DFT results

A surface Mo atom (bonded to H and 10 Mo; level with the adsorbate-free surface's top heavy atom; one of 3 alike) beside reacted trisilylamine (split into H7NSi3 (on Mo) and 2 × H (on Mo)) on Mo(110) (clean surface) (surface coverage 0.89 nm⁻²) was studied in RPBE ΔSCF on r2SCAN+rVV10 geometries (remark: its lab check passed, but had no case like this; other products may be lower), where its BE(Mo 3d5/2) relative to the Fermi edge with single-line experimental calibration equals 227.71 eV and its Mo 3d5/2 CLS relative to the substrate component equals -0.18 eV.